{"compound": "diamond-cubic Ge", "space_group": "Fd-3m", "system": "interstitial Mn, at the measured lattice, charge +2, spin 5/2, about Td symmetry, nucleus: Ge with 4 Ge at 2.45 to 2.53 Å and 1 Mn at 2.88 Å, 2.88 Å from the atom with the most spin, mean of 6 alike", "method": "DD-PBE0 on HSE06 geometries", "remark": "the isotropic part lacks core polarization", "isotropic ⁷³Ge hyperfine coupling a [MHz]": -2.37, "axial ⁷³Ge hyperfine coupling b (A∥ = a + 2b) [MHz]": -0.50}
{"compound": "rutile GeO2", "system": "Fe_Ge defect, charge +1, spin 3/2, about D2h symmetry, nucleus: Ge with 6 O at 1.87 to 1.97 Å, 3.47 Å from the atom with the most spin, mean of 4 alike", "method": "DD-PBE0 on HSE06 geometries", "remark": "the isotropic part lacks core polarization", "isotropic ⁷³Ge hyperfine coupling a [MHz]": -0.73, "axial ⁷³Ge hyperfine coupling b (A∥ = a + 2b) [MHz]": -0.08}
{"compound": "zinc-blende Si0.5Ge0.5", "system": "vanadium in an interstitial position, an ordered alloy, charge +1, spin 2, about Td symmetry, nucleus: Ge with 4 Si at 2.40 Å, 6.21 Å from the atom with the most spin, mean of 24 alike", "method": "PBEsol on HSE06 geometries", "remark": "the ground state is unsure; not a gapped ground state in this method; the isotropic part lacks core polarization", "isotropic ⁷³Ge hyperfine coupling a [MHz]": -1.22, "axial ⁷³Ge hyperfine coupling b (A∥ = a + 2b) [MHz]": -0.06}